amorphous SiO₂ surface with an OH density of 4.1 nm⁻², reaction O-H* + Ru(tmm)(CO)3 → O-Ru(CO)3(tmm·H)* (Ru(tmm)(CO)3 = tricarbonyl(trimethylenemethane)ruthenium) at a full inhibitor layer of acetic acid (bound by AcOH + OH* → C2H3O2* + H2O; 3.4 per nm²), 1.45 nm² periodic slab, gas held at 10 Pa | transition-state theory on ωB97M-V//r2SCAN+rVV10 (remark: not checked against measurements; an unconfirmed saddle; one patch of a glass that a learned potential made; the product can fall back, so it assumes a further step that takes 1 s; the slab has a lower form; with estimated vibrations) | log10 of the net rate per site in s⁻¹ at 150 °C, ignoring competing reactions -22.5 | log10 of the net rate per site in s⁻¹ at 250 °C, ignoring competing reactions -20.9 | log10 of the net rate per site in s⁻¹ at 350 °C, ignoring competing reactions -19.9